| Compound | System | Functional | Remark | Mean phonon-defect scattering rate (1.5 THz) [ns⁻¹] | Mean phonon-defect scattering rate (2 THz) [ns⁻¹] | Mean phonon-defect scattering rate (3 THz) [ns⁻¹] | Mean phonon-defect scattering rate (4 THz) [ns⁻¹] | Mean phonon-defect scattering rate (6 THz) [ns⁻¹] |
|---|---|---|---|---|---|---|---|---|
| monoclinic Ga2O3 | Au at the Ga position, 1×10²⁰ defects per cm³ on octahedral gallium sites, each of charge +2, ignoring scattering by free electrons and holes | HSE06 (partly with r2SCAN force constants) + T-matrix and Boltzmann transport | the same calculation in r2SCAN missed its lab check on dopants that give free carriers; the defect's scattering is probably a little low | 2.7 | 11 | 52 | 66 | 82 |